DFT results

Fe1 O6 Se2 Sn1 (space group P1, triclinic) by r2SCAN+U+rVV10 => maximum local magnetic moment 3.79 μ_B, magnetic polarization J 0.00 T, energy change from FM to the most stable non-FM ordering -14 meV per magnetic atom
Mg1 Mn1 Ta2 (space group P4/mmm, tetragonal) by r2SCAN meta-GGA => maximum local magnetic moment 3.36 μ_B, magnetic polarization J 0.00 T, absolute spin polarisation at the Fermi level 0.00 %, energy change from FM to the most stable non-FM ordering -24 meV per magnetic atom